Compound & System & Method & Remark & Lower limit of log10(uptake rate on W2N(001) / uptake rate on SiO2) at 250 °C & Lower limit of log10(uptake rate on W2N(001) / uptake rate on SiO2) at 350 °C & Upper limit of lg(R_W2N(001)/R_SiO2) at T = 250 °C & Upper limit of lg(R_W2N(001)/R_SiO2) at T = 350 °C \\
\hline
bare tetragonal W2N(001), of the β-Mo2N type versus amorphous SiO2 with 4.1 OH per nm² & initial uptake of tricarbonyl(trimethylenemethane)ruthenium with no inhibitor, P_prec = 10 Pa & transition-state theory on optB88-vdW//r²SCAN+rVV10 (no better than guessing on published processes) & r2SCAN+rVV10 missed its lab check on sticking probabilities; first steps on ideal surfaces, not a film's selectivity; one patch of a glass that a learned potential made; the limits are for a further step that takes 1 s or no time; the reference surface relaxed to a lower form; the slab has a lower form; this approach missed its lab check on selectivity; uptake on W2N(001) may be too high & 4.7 & 4.8 & 6.9 & 8.7 \\